Al3 Sc1 (Pm-3m), vacancy-mediated migration of Ag, replacing aluminum, with an aluminum-site vacancy as its partner
functional: RPBE on r2SCAN geometries
remark: the same calculation in r2SCAN missed its lab check
extrinsic diffusion activation energy (fixed vacancy concentration): 1.02 eV

Co1 Si2 (Fm-3m), vacancy-mediated migration of Sn, replacing silicon, with a silicon-site vacancy as its partner
functional: PBEsol on r2SCAN geometries
remark: the same calculation in r2SCAN missed its lab check; a structure wasn't relaxed in its final electronic state
extrinsic diffusion activation energy (fixed vacancy concentration): 1.02 eV

TiN (Fm-3m), Al migration by the vacancy mechanism, on Ti's site, paired with a vacancy of Ti
functional: r2SCAN meta-GGA
remark: this method missed its lab check
extrinsic diffusion activation energy (fixed vacancy concentration): 3.68 eV

N1 Nb1 (P-6m2), vacancy-mediated migration of Mo, replacing niobium, with a niobium-site vacancy as its partner
functional: RPBE on r2SCAN geometries
remark: the same calculation in r2SCAN missed its lab check
extrinsic diffusion activation energy (fixed vacancy concentration): 3.01 eV

Al1 Ru1 (Pm-3m), vacancy-mediated migration of Co, replacing ruthenium, with a ruthenium-site vacancy as its partner
functional: r2SCAN meta-GGA
remark: this method missed its lab check; an upper bound
extrinsic diffusion activation energy (fixed vacancy concentration): 2.13 eV

C1 Ti1 (Fm-3m), vacancy-mediated migration of Ag, replacing carbon, with a carbon-site vacancy as its partner
functional: RPBE on r2SCAN geometries
remark: the same calculation in r2SCAN missed its lab check
extrinsic diffusion activation energy (fixed vacancy concentration): 2.69 eV